Within r2SCAN meta-GGA, MnP-type platinum silicide is found to have a C_abs/V of a small sphere in water (400–700 nm) of 10 μm²/μm³ and a C_abs/V of a small sphere in water (700–1350 nm) of 9.0 μm²/μm³.
Within r2SCAN+U, K3Cr(PO4)2 (C2/m) is found to have a shortest P–O distance of 1.52 Å, a shortest Cr–O distance of 2.00 Å and a shortest K–O distance of 2.64 Å.
HgSO4 (mercuric sulfate) (Pmn21, #31) was studied in r2SCAN meta-GGA, where its shortest S–O distance equals 1.48 Å and its shortest Hg–O distance equals 2.25 Å.
HfZrFeCo (F-43m, #216) was studied in r2SCAN meta-GGA, where its C_abs/V of a small sphere in water (400–700 nm) equals 11 μm²/μm³ and its C_abs/V of a small sphere in water (700–1350 nm) equals 6.6 μm²/μm³.
Within r2SCAN meta-GGA, ZrRh4Zn2Si (P4/mmm, #123) is found to have a density of states at the Fermi level of 0.19 per eV per atom.
Within r2SCAN meta-GGA, Ca3MgCu (P21/m, #11) is found to have a formation energy of 0.0 eV atom⁻¹.
YCu2Sn2 (P4/nmm, #129) was studied in r2SCAN meta-GGA, where its theoretical density equals 7.44 g/cm³.
Ba2SrV2O8 (R3m, #160) was studied in r2SCAN meta-GGA, where its bulk modulus B_0 equals 82 GPa.
Within r2SCAN meta-GGA, TaNbNi4Ir2 (Amm2, #38) is found to have a density of states at the Fermi level of 0.32 per eV per atom.
Within r2SCAN+rVV10 shifted to the HSE06 gap, CmBr2Cl (Pm, #6) is found to have a refractive index n_a at 589 nm of 2.05, a refractive index along c* at a wavelength of 589 nm of 2.07 and a refractive index along the b axis at 589 nm of 2.11.
Within r2SCAN+rVV10, BiPd2Te2 (P63/mmc, #194) is found to have a Bi 6s PDOS per atom integrated over occupied states of 1.8, a centroid of the occupied Bi 6s PDOS (E_F = 0) of -11.18 eV, a Bi 6p PDOS per atom integrated over occupied states of 3.0, a centroid of the occupied Bi 6p PDOS (E_F = 0) of -3.60 eV, a Pd 4d PDOS per atom integrated over occupied states of 9.3 and a centroid of the occupied Pd 4d PDOS (E_F = 0) of -3.34 eV.
Within r2SCAN meta-GGA, Sc3Pd4In4 (Immm) is found to have a resistivity × MFP, worst axis of 33.4 ×10⁻¹⁶ Ω m².